Computed values

Q: What does r²SCAN+rVV10 give for the reaction O-H* + Si(OH)(OtBu)3 → O-Si(OtBu)3* + H2O (Si(OH)(OtBu)3 = tris(tert-butoxy)(hydroxy)silane) on methylated amorphous SiO2 (a model of SiOCH), with 2.8 Si-CH3 and 1.4 OH per nm² (1.45 nm² cell) (remark: one patch of a glass that a learned potential made; the slab may have a lower form)?
A: The length of the new Si-O bond in the product is 1.64 Å.